Q: What does r2SCAN+rVV10 give for a free-standing (010) film of 6 cation layers cut from polar orthorhombic (Pca21) Hf0.5Zr0.5O2 (polar axis c, Hf and Zr in alternate planes, with 4 H2O taken up on each face per 27 Å² cell) (remark: not checked against measurements; some molecules are loosely bound and turn easily; sensitive to the arrangement of H)?
A: The vacuum-level difference ΔE_vac between the two sides (absolute value) is 0.01 eV and the ionization energy shift with respect to the bare film (referenced to the bulk band edge, average of both faces) is 0.05 eV.

Task: estimate the PBEsol on r2SCAN+rVV10 geometries result for a freestanding ZrO2 membrane with (001) faces and 6 cation layers, derived from the tetragonal P42/nmc polymorph (indexed on a 3.6 × 3.6 × 5.2 Å cell, with 1 × (O replaced by NH) on each face per 26 Å² cell) (remark: not checked against measurements; sensitive to the arrangement of H).
Answer: vacuum-level difference ΔE_vac between the two sides (absolute value) 0.00 eV

Q: What does HSE06 on r2SCAN+rVV10 geometries give for a free-standing (001) film of 6 cation layers cut from tetragonal (P42/nmc) HfO2 (indexed on a 3.6 × 3.6 × 5.2 Å cell, with 1 NH3 taken up on each face per 25 Å² cell) (remark: not checked against measurements; the film left that phase as it relaxed, and what it became depends on the search; sensitive to the arrangement of H)?
A: The vacuum-level difference ΔE_vac between the two sides (absolute value) is 0.01 eV.